DFT results

| Crystal | Space group | System | Functional | Remark | Work function [eV] |
|---|---|---|---|---|---|
| magnesium diboride | - | (10-11)-oriented slab, ca. 11 Å thick, outermost magnesium exchanged for aluminum | LDA | - | 4.6 |
| ZrCrAlC | P-6m2 | (11-20) surface, 7.7 Å film | r2SCAN | doubtful | 3.2 |
| NbWSSe<sub>3</sub> | Pmn2<sub>1</sub> | 2D form, 1 ML | LDA | doubtful | 5.8 |
| (110) L10 CoNi surface | P4/mmm | 3.4 Å thin film | rMGGAC | - | 4.5 |
| (100) RuPtNi<sub>2</sub> surface | I-4m2 | 7.3 Å thin film | MVS | - | 5.1 |
| (10-10) HfAuAl surface | P-62m | 11.7 Å thin film | HSE06 | - | 3.9 |
| BaMgCu2 | R-3m | (11-20) surface, 6.8 Å film | TM | - | 2.9 |
| (001) BaIr<sub>4</sub>Ge<sub>6</sub> surface | I-42m | 13.4 Å thin film | r²SCAN+rVV10+SOC | - | 4.0 |